initially bare Au(111), after adsorbing 20.6 Cl per nm², 0.87 nm² cell by r2SCAN+rVV10 (remark: a lower structure may exist; a rebuilt layer, which a real surface needn't reach) => number of broken back bonds in the cell 32
free-OH-terminated a-SiO₂ with 1.4 HCl/nm² adsorbed (rearranged structure), 1.45 nm² cell by r2SCAN+rVV10 (remark: a rebuilt layer, which a real surface needn't reach; one patch of a glass that a learned potential made) => number of broken back bonds in the cell 6